Simulation summary

Crystal & System & Theory & Remark & Result \\
\hline
α-cristobalite SiO2(101) surface with 4.9 single silanols/nm² & etch step (*O)3Si(SH) + H2O(g) → (*O)3Si(OH) + H2S(g) (H2O replacing SH), lateral cell size: 1.63 nm² & r2SCAN+rVV10 & - & Si–O distance of the newly created bond at the product geometry 1.63 Å \\
amorphous Al2O3 surface with an OH density of 7.2 nm⁻² & reaction O-H* + SiMe(NMe2)3 → O-SiMe(NMe2)2* + HNMe2 (SiMe(NMe2)3 = tris(dimethylamino)(methyl)silane), 1.11 nm² periodic slab model & r2SCAN+rVV10 & one patch of a glass that a learned potential made; the slab has a lower form & length of the Si-O bond created by the reaction, measured in the product 1.64 Å \\